Simulation summary

DD-r2SCAN gives a Fe dopant on an Al site (FeAl) in aluminum nitride (AlN) (charge-state-specific ground-state geometry) (remark: not checked against measurements) a transition level ε(+1/0) measured from the VBM of 0.73 eV, a pressure coefficient of ε(+1/0) − E<sub>V</sub> of 7 meV/GPa and a pressure derivative of the (+1/0) level depth below the conduction-band minimum of 37 meV/GPa. HISS gives interstitial C in β-Ga2O3 in C2/m (net spin 1 μB at charge +3 and 0 μB at charge +2, in a metastable form at charge +3) (remark: one charge is never the lowest (negative U); this method missed its lab check) a transition level ε(+3/+2) measured from the VBM of 1.45 eV and a transition level ε(+3/+2) measured down from the CBM of 3.94 eV. G₀W₀@r2SCAN + r2SCAN relaxation energies gives interstitial Ru in monoclinic HfO2 in P21/c (remark: a lower state may be missing; less sure for a partly filled d or f shell; the host's gap may be too narrow; not converged with the cell's size; not checked against measurements) a transition level ε(+2/+1) measured from the VBM of 2.79 eV, a transition level ε(+1/0) measured from the VBM of 3.93 eV and a transition level ε(0/-2) measured from the VBM of 5.00 eV. DFT-r2SCAN gives N-doped amorphous Ga-Zn-O (one N_O, Ga:Zn = 2:1) (O site, originally CN = 4 with r(Ga–O) = 1.85, 2.03 Å and r(Zn–O) = 2.12, 2.15 Å) (remark: a learned potential made the glass; not checked against measurements, and a related check on crystals missed; one site in one model; includes a lasting rearrangement of the glass) a transition level ε(+1/-1) measured from the VBM of 0.65 eV. HISS gives a S dopant on an O site (SO) in bixbyite indium oxide in Ia-3, No. 206 (overall spin moment 0 μB when the defect charge is +4, 1 μB when it is +3, metastable arrangement when it is +4) (remark: the same atoms are lower as another defect; one charge is never the lowest (negative U); this method missed its lab check) a transition level ε(+4/+3) measured from the VBM of 1.14 eV and a transition level ε(+4/+3) measured down from the CBM of 2.41 eV. rev-vdW-DF2 predicts that a vacancy of Se beside a vacancy of Se in free-standing monolayer PdSe2 (pentagonal) (remark: such values missed their lab check) has a transition level ε(+1/0) measured from the VBM of -0.02 eV, a transition level ε(+1/0) measured down from the CBM of 1.41 eV, a (+1/0) charge transition level relative to the vacuum level of -5.62 eV, a transition level ε(0/-1) measured from the VBM of 1.19 eV, a transition level ε(0/-1) measured down from the CBM of 0.20 eV and a (0/-1) charge transition level relative to the vacuum level of -4.40 eV. DFT-HSE06 gives a Rh dopant on a Si site (RhSi) in zinc-blende SiGe in F-43m, No. 216 (ordered alloy, total magnetic moment 0 μB for q = +1 and 1 μB for q = 0) (remark: the same atoms are lower as another defect) a transition level ε(+1/0) measured from the VBM of 0.48 eV and a transition level ε(+1/0) measured down from the CBM of 0.61 eV. DFT-r2SCAN predicts that a Zn dopant on a Si site (ZnSi) in 4H-silicon carbide in P6<sub>3</sub>mc, No. 186 (charge-state-specific ground-state geometry) (remark: not checked against measurements) has a transition level ε(-1/-2) measured from the VBM of 1.06 eV, a pressure coefficient of ε(-1/-2) − E<sub>V</sub> of 3 meV/GPa and a pressure derivative of the (-1/-2) level depth below the conduction-band minimum of -1 meV/GPa. DD-r2SCAN gives W on C's site in C in Fd-3m (in its lowest form at each charge) a transition level ε(0/-1) measured from the VBM of 4.48 eV, a pressure coefficient of ε(0/-1) − E<sub>V</sub> of 2 meV/GPa and a pressure derivative of the (0/-1) level depth below the conduction-band minimum of 4 meV/GPa. DFT-HSE06 gives a Pt dopant on an Al site (PtAl) in Al<sub>7</sub>GaN<sub>8</sub> in Cm, No. 8 (chemically ordered alloy, 2a site, 4 N neighbors, mean bond length 1.90 Å) (remark: spin-orbit coupling matters here, and is left out; less sure for a partly filled d or f shell; the host's gap may be too narrow) a transition level ε(-1/-2) measured from the VBM of 3.52 eV, a transition level ε(-1/-2) measured down from the CBM of 1.71 eV, a transition level ε(-2/-3) measured from the VBM of 4.24 eV and a transition level ε(-2/-3) measured down from the CBM of 0.99 eV. DD-RSH-CAM gives interstitial B in zinc-blende GaAs in F-43m (remark: a lower state may be missing; spin-orbit coupling matters here, and is left out; this method missed its lab check) a transition level ε(+1/-1) measured from the VBM of 1.13 eV and a transition level ε(+1/-1) measured down from the CBM of 0.45 eV. DD-RSH-CAM gives As on O's site in wurtzite ZnO in P63mc (remark: the host's gap may be too wide; this method missed its lab check) a transition level ε(+3/+1) measured from the VBM of 2.30 eV, a transition level ε(+3/+1) measured down from the CBM of 1.64 eV, a transition level ε(+1/0) measured from the VBM of 2.31 eV, a transition level ε(+1/0) measured down from the CBM of 1.63 eV, a transition level ε(0/-1) measured from the VBM of 2.93 eV and a transition level ε(0/-1) measured down from the CBM of 1.01 eV. Experimentally, ZnO (P63mc) has a defect level above the valence band of 119 meV (for As, acceptor activation energy) and a defect level above the valence band of 164 meV (for As, As-related acceptor, deeper of two, photoluminescence). dielectric-dependent range-separated hybrid r2SCAN gives free-standing pentagonal PdS<sub>2</sub> ML with N on one S site (remark: such values missed their lab check) a transition level ε(+1/0) measured from the VBM of 0.46 eV, a transition level ε(+1/0) measured down from the CBM of 2.30 eV, a (+1/0) charge transition level relative to the vacuum level of -6.07 eV, a transition level ε(0/-1) measured from the VBM of 2.44 eV, a transition level ε(0/-1) measured down from the CBM of 0.32 eV and a (0/-1) charge transition level relative to the vacuum level of -4.09 eV. r2SCAN+rVV10 predicts that Pt vacancy in freestanding monolayer 1T-PtSe<sub>2</sub> (remark: such values missed their lab check) has a transition level ε(0/-1) measured from the VBM of 1.40 eV, a transition level ε(0/-1) measured down from the CBM of 0.17 eV and a (0/-1) charge transition level relative to the vacuum level of -4.55 eV. r2SCAN+rVV10 gives Ni on Se's site in free-standing monolayer 2H-MoSe2 (remark: such values missed their lab check) a transition level ε(-1/-2) measured from the VBM of 2.28 eV, a transition level ε(-1/-2) measured down from the CBM of -0.71 eV and a (-1/-2) charge transition level relative to the vacuum level of -3.30 eV. HSE06 on r2SCAN geometries predicts that an extra Mo atom in amorphous TiO2 (mean over cells' lowest sites) (remark: not checked against measurements; a learned potential made the glass) has a transition level ε(+6/+5) measured from the VBM of 2.64 eV.